Computed values

Task: estimate the rigid-ion Morse (force field) result for eskolaite (Cr2O3) (-2% biaxial strain in the (10-10) plane).
Answer: strain-induced change in total energy 9.855 meV/atom and mean in-plane stress σ∥ (positive = tensile) -8.114 GPa

Task: estimate the PET-OMAD-S (machine-learned potential) result for a nanosheet of GeBi2Te4 (+2% uniaxial strain along a shortest lattice vector).
Answer: strain-induced change in total energy 1.422 meV/atom and uniaxial stress (tension positive) 1.004 N/m

Q: What does PBE give for ordered Mg0.75Zn0.25O in R-3m (+1% uniaxial strain along [0001])?
A: The strain-induced change in total energy is 0.838 meV/atom.

Task: estimate the PET-OMat-S (machine-learned potential) result for ordered Ga0.2Al0.8Sb in Cm (+2.4% biaxial strain in the (100) plane).
Answer: strain-induced change in total energy 10.02 meV/atom and mean in-plane stress σ∥ (positive = tensile) 2.166 GPa

Task: estimate the PET-OMAD-S+D3(BJ) (machine-learned potential) result for a nanosheet of BiLiCl4 (+0.75% biaxial strain in its plane).
Answer: strain-induced change in total energy 0.391 meV/atom and avg. in-plane σ2D (tension > 0) 0.195 N/m

Task: estimate the r²SCAN result for LiOH in R3m (-3% uniaxial strain along [0001]).
Answer: strain-induced change in total energy 2.275 meV/atom and σ_uniaxial (tensile > 0) -3.209 GPa

Task: estimate the PET-MAD-S 1.6 (machine-learned potential) result for a nanosheet of SnTi2ZrS8 (+2% biaxial strain in its plane).
Answer: strain-induced change in total energy 7.569 meV/atom and avg. in-plane σ2D (tension > 0) 1.603 N/m

Task: estimate the PBE result for RbF in Fm-3m (+1% uniaxial strain along [110]).
Answer: strain-induced change in total energy 0.259 meV/atom and σ_uniaxial (tensile > 0) 0.360 GPa

Task: estimate the MACE-MPA-0 (machine-learned potential) result for pyrochlore Ti2Lu2O7 (-3% biaxial strain in the (001) plane).
Answer: strain-induced change in total energy 27.05 meV/atom and mean in-plane stress σ∥ (positive = tensile) -13.03 GPa

Task: estimate the PBE result for ScYSi2O7 in C2 (-1% biaxial strain in the (001) plane).
Answer: strain-induced change in total energy 1.874 meV/atom and mean in-plane stress σ∥ (positive = tensile) -2.211 GPa

Task: estimate the PBEsol result for GeSiN2O in P2_1 (+0.75% biaxial strain in the (010) plane).
Answer: strain-induced change in total energy 0.834 meV/atom and mean in-plane stress σ∥ (positive = tensile) 1.748 GPa

Task: estimate the PET-OMat-S (machine-learned potential) result for CdPbS2 in Cm (-2.25% uniaxial strain along [001], other dimensions held).
Answer: strain-induced change in total energy 3.427 meV/atom and σ_uniaxial (tensile > 0) -2.096 GPa

Task: estimate the SevenNet-0 (machine-learned potential) result for a nanosheet of RuIrCl6 (+2% uniaxial strain along a shortest lattice vector, other dimensions held).
Answer: strain-induced change in total energy 1.141 meV/atom and uniaxial stress (tension positive) 0.434 N/m

Task: estimate the PBE result for ordered InP0.5As0.5 in P-4m2 (+2% uniaxial strain along [001]).
Answer: strain-induced change in total energy 1.760 meV/atom and σ_uniaxial (tensile > 0) 1.034 GPa

Q: What does MACE-MPA-0 (machine-learned potential) give for Ni2LaP2 in I4/mmm (+2.4% shear strain between [110] and [001])?
A: The strain-induced change in total energy is 2.262 meV/atom and the shearing stress is 1.978 GPa.

Task: estimate the PBE result for H3AlO3 in P2_12_12_1 (+2% biaxial strain in the (001) plane, other dimensions held).
Answer: strain-induced change in total energy 3.220 meV/atom and mean in-plane stress σ∥ (positive = tensile) 4.276 GPa

Q: What does MACE-MPA-0 (machine-learned potential) give for SnIn in P6_3/mmc (+1% biaxial strain in the (11-20) plane, other dimensions held)?
A: The strain-induced change in total energy is 1.378 meV/atom and the mean in-plane stress σ∥ (positive = tensile) is 0.720 GPa.

Q: What does PBEsol give for Cd3S2Se in C2/m (-2.4% biaxial strain in the (001) plane)?
A: The strain-induced change in total energy is 10.54 meV/atom and the mean in-plane stress σ∥ (positive = tensile) is -3.266 GPa.

Q: What does PET-OMat-S (machine-learned potential) give for InScGa2O6 in R3 (-1% biaxial strain in the (0001) plane)?
A: The strain-induced change in total energy is 2.583 meV/atom and the mean in-plane stress σ∥ (positive = tensile) is -3.702 GPa.

Q: What does PET-MAD-S 1.6 (machine-learned potential) give for A15 PtMo3 (+1% biaxial strain in the (111) plane)?
A: The strain-induced change in total energy is 2.184 meV/atom and the mean in-plane stress σ∥ (positive = tensile) is 2.322 GPa.

Task: estimate the SevenNet-0+D3(BJ) (machine-learned potential) result for HAlO2 in Cmc21 (+1.6% biaxial strain in the (010) plane).
Answer: strain-induced change in total energy 4.263 meV/atom and mean in-plane stress σ∥ (positive = tensile) 5.317 GPa

Task: estimate the PBE result for Cd2TiGeO6 in R3 (+2% biaxial strain in the (0001) plane).
Answer: strain-induced change in total energy 9.345 meV/atom and mean in-plane stress σ∥ (positive = tensile) 6.278 GPa

Task: estimate the SevenNet-l3i5 (machine-learned potential) result for SnGe4Si in Imm2 (-1% biaxial strain in the (001) plane).
Answer: strain-induced change in total energy 1.483 meV/atom and mean in-plane stress σ∥ (positive = tensile) -0.968 GPa

Q: What does PBEsol give for In2AlN3 in Imm2 (-3.6% uniaxial strain along [001], other dimensions held)?
A: The strain-induced change in total energy is 11.81 meV/atom and the σ_uniaxial (tensile > 0) is -7.565 GPa.